DFT results

diamond cubic Si [Fd-3m], Bi on Si's site next to a vacancy of Si, charge +1, spin 1, about Cs symmetry by PBEsol on HSE06 geometries (remark: such values missed their lab check; the ground state is unsure; not a gapped ground state in this method; not corrected for spin contamination; values under 150 MHz may be the supercell's; D's sign means little) → zero-field splitting D (spin-spin part only) -246 MHz, size of the zero-field splitting E (spin-spin part only) 71 MHz